First-principles data

PBE run on Cd2Zn3S5 [Cm], neutral Zn interstitial, 30-atom cell finished: maximum host-atom displacement = 0.119 angstrom
PBE run on NiAs-type PtSb [P63/mmc], neutral H interstitial, 32-atom cell finished: maximum host-atom displacement = 0.215 angstrom
PBEsol run on pyrite-type CdSe2 [Pa-3], neutral Se vacancy, 24-atom cell finished: maximum host-atom displacement = 0.335 angstrom
PBE run on A7 antimony, neutral O in an interstitial position (O_i), 32-atom cell finished: maximum host-atom displacement = 0.491 angstrom
PBE+D3(BJ) run on Nb1 S4 W1 [P-6m2, #187], neutral H in an interstitial position (H_i), 24-atom cell finished: maximum host-atom displacement = 0.036 angstrom
PBEsol run on ordered Si0.5Ge0.5 [Imm2, #44], neutral H in an interstitial position (H_i), 32-atom cell finished: maximum host-atom displacement = 0.743 angstrom
PBE run on Sc2CO [P-6m2], neutral Li interstitial, 32-atom cell finished: maximum host-atom displacement = 0.127 angstrom
PBE+D3(BJ) run on selenium [P3121, #152], neutral Se self-interstitial (Se_i), 27-atom cell finished: maximum host-atom displacement = 1.142 angstrom
PBEsol run on BeZn3O4 [I-42m], neutral O vacancy, 32-atom cell finished: maximum host-atom displacement = 0.358 angstrom
PBEsol run on PbSb2O6-type strontium metaantimonate [P-31m, #162], neutral Li in an interstitial position (Li_i), 27-atom cell finished: maximum host-atom displacement = 0.168 angstrom
r2SCAN run on BaSnP2O8 [C2/m], neutral O interstitial, 36-atom cell finished: maximum host-atom displacement = 1.044 angstrom
PBE run on CdZn11 [Pmm2], neutral O interstitial, 24-atom cell finished: maximum host-atom displacement = 1.410 angstrom
r2SCAN run on Ti5SiN8 [I-4], neutral Li interstitial, 28-atom cell finished: maximum host-atom displacement = 0.303 angstrom
PBE run on Hf1 N2 W1 [P-6m2, #187], neutral N self-interstitial (N_i), 36-atom cell finished: maximum host-atom displacement = 0.154 angstrom
rev-vdW-DF2 run on CrSiTe3 [R-3], neutral Si interstitial, 30-atom cell finished: maximum host-atom displacement = 0.230 angstrom
PBEsol run on Li2CrO4 [Cmcm], neutral Li interstitial, 28-atom cell finished: maximum host-atom displacement = 1.153 angstrom
PBEsol run on gallium arsenide [I-4m2, #119], neutral As self-interstitial (As_i), under -3% of biaxial strain in the (001) plane, 32-atom cell finished: maximum host-atom displacement = 0.908 angstrom
PBE run on 6H-BTO, neutral Ti self-interstitial (Ti_i), 30-atom cell finished: maximum host-atom displacement = 0.602 angstrom
PBEsol run on Ca1 Mg14 Nb1 [P-6m2, #187], neutral Mg self-interstitial (Mg_i), 48-atom cell finished: maximum host-atom displacement = 1.230 angstrom
PBE run on C [Fd-3m], neutral C interstitial, 54-atom cell finished: maximum host-atom displacement = 0.633 angstrom
PBEsol run on fergusonite lanthanum niobate [C2/c, #15], neutral Nb self-interstitial (Nb_i), 24-atom cell finished: maximum host-atom displacement = 0.312 angstrom
PBE run on F3 Li1 Mn1 [P6322, #182], neutral F self-interstitial (F_i), 30-atom cell (remark: not the ground state) finished: maximum host-atom displacement = 1.893 angstrom
PBE run on ordered Ga0.8Al0.2As [Cm, #8], neutral As self-interstitial (As_i), 30-atom cell finished: maximum host-atom displacement = 1.261 angstrom
PBE run on Cd1 Mg5 [C2/m, #12], neutral Cd self-interstitial (Cd_i), 36-atom cell finished: maximum host-atom displacement = 2.390 angstrom